H5As3O10 [P-1]
functional: r2SCAN+rVV10
calculated energy band gap: 4.18 eV

BaSrCa2Te4 [P2/m], at 300 K
functional: r2SCAN+rVV10
cubic anharmonic force as a percentage of the harmonic force at classical thermal displacements: 20
percentage of the inverse lifetime of heat-carrying phonons due to four-phonon collisions: 10
percentage of lattice thermal conductivity from wave-like tunnelling: 3

T2-MgAl2C2, T = 600 K
functional: r2SCAN
median free path of the heat carriers: 9.6 nm
thermal-conductivity-weighted median phonon group velocity: 5.9 km s⁻¹
median τph (heat carriers): 1.6 ps

Ce3CdAlS7 [P63], T = 600 K
functional: r2SCAN
lattice thermal conductivity (kL): 0.79 W/m-K
monoisotopic lattice thermal conductivity: 0.80 W/m-K
lattice thermal conductivity κL for 100 nm grains: 0.70 W/m-K
lattice contribution to the thermal diffusivity: 0.45 mm²/s
constant-volume heat capacity: 1.76 MJ/(m³ K)
heat-capacity-weighted mean anharmonic linewidth relative to frequency (%): 7.0